With TPSS, we obtain for tetragonal ordered GaTe0.5Se0.5 (P4/mmm) a cell volume per atom of 22.8 A^3/atom.

With CHGNet 0.3.0 (machine-learned potential), we obtain for Nowotny–Juza lithium zinc phosphide a bulk modulus of 54 GPa.